Calculated properties

According to r2SCAN, a platinum atom occupying a gallium lattice site in corundum-type gallium oxide (remark: this charge state isn't settled) has a Q_Bader(Pt), q = +3 of 1.91 e.
According to transition-state theory on ωB97M-V//r²SCAN+rVV10, the reaction Hf(NMe2)4 → HfC8H24N4(H)* (in which the surface's O-H bond parts, with what it took from the surface in brackets; Hf(NMe2)4 = tetrakis(dimethylamido)hafnium) at a full inhibitor layer of butanethiol (bound by BuSH + OH* → C4H9S* + H2O; 3.3 per nm²) on amorphous HfO2 with 6.7 OH per nm² (1.19 nm² cell, gas at 10 Pa) (remark: not checked against measurements; one patch of a glass that a learned potential made; the product can fall back, so it assumes a further step that takes 1 s; with estimated vibrations) has a log10 of the net rate per site in s⁻¹ at 150 °C, ignoring competing reactions of 0.3, a log10 of the net rate per site in s⁻¹ at 250 °C, ignoring competing reactions of -3.7 and a log10 of the net rate per site in s⁻¹ at 350 °C, ignoring competing reactions of -6.4.